Simulation summary

| Compound | System | Theory | Remark | Result |
|---|---|---|---|---|
| bare Cu(110) | reaction MoCl5 → MoCl4* + Cl*, 1.08 nm² cell, gas at 10 Pa | transition-state theory on rev-vdW-DF2//r2SCAN+rVV10 | this method missed its lab check on sticking probabilities; the saddle may be that of another motion | log10(net TOF / s⁻¹) at 150 °C, without competing reactions 4.2; log10(net TOF / s⁻¹) at 250 °C, without competing reactions 4.1; log10(net TOF / s⁻¹) at 350 °C, without competing reactions 4.1; log10(net TOF / s⁻¹) at 450 °C, without competing reactions 3.9 |
| clean (100) surface of TiN | reaction Mo(cht)(CO)3 → Mo(cht)(CO)2* + CO* (and then CO leaves to the gas; Mo(cht)(CO)3 = tricarbonyl(cycloheptatriene)molybdenum) at a full inhibitor layer of acetylacetone (enol) (bound by Hacac → C5H7O2* + ½ H2; 3.4 per nm²), less one molecule per cell,, 1.78 nm² periodic slab model | r2SCAN+rVV10 | a spectator ligand has slipped on or left its metal | transition-state Mo–C distance (reacting atoms) 2.65 Å; transition-state Mo–Ti distance (reacting atoms) 3.13 Å; transition-state C–Ti distance (reacting atoms) 2.35 Å |